DFT results

| compound | symmetry | method | remark | enthalpy of mixing ΔH_mix from the I4̄2m end members AgCd₂GaS₄ and AgCd₂GaSe₄ [meV/atom] |
|---|---|---|---|---|
| orthorhombic AgCd₂GaSe₂S₂ | Fmm2 | LDA (VWN) | doubtful: it includes the strain energy of another functional's geometry | 5.548 |